- LiGaAl<sub>2</sub>As<sub>2</sub>Se<sub>2</sub> [Pmc2<sub>1</sub>]: r²SCAN net magnetic moment μ 0.00 μ_B/atom
- Ti<sub>2</sub>VCoZnSi [Pc]: r²SCAN (remark: the magnetic order is undecided) net magnetic moment μ 0.19 μ_B/atom
- Fe<sub>3</sub>PtB<sub>2</sub> [Amm2]: r²SCAN+rVV10 net magnetic moment μ 0.00 μ_B/atom
- Ni2Pd5Zn [I4/mmm]: r²SCAN net magnetic moment μ 0.39 μ_B/atom
- AcCoNi<sub>4</sub> [Cmmm]: GGA-PBEsol net magnetic moment μ 0.45 μ_B/atom
- Y<sub>3</sub>IrO<sub>6</sub> [R-3]: r²SCAN net magnetic moment μ 0.00 μ_B/atom
- PrPtSn [F-43m]: r²SCAN (remark: 4f moments left out) net magnetic moment μ 0.21 μ_B/atom
- BiMnO<sub>3</sub> [P2<sub>1</sub>/c]: r²SCAN+U net magnetic moment μ 0.80 μ_B/atom; vs observed: BiMnO3 (monoclinic perovskite, C2/c): saturation moment per atom = 0.72 μB
- Ba<sub>2</sub>SnO<sub>3</sub> [P6<sub>3</sub>]: r²SCAN net magnetic moment μ 0.00 μ_B/atom
- V<sub>2</sub>MoO<sub>7</sub> [Cc]: r²SCAN+U+rVV10 net magnetic moment μ 0.20 μ_B/atom
- Tl<sub>2</sub>MoSe<sub>4</sub> [C2]: r²SCAN net magnetic moment μ 0.00 μ_B/atom
- NaYGe [P6<sub>3</sub>/mmc]: r²SCAN net magnetic moment μ 0.00 μ_B/atom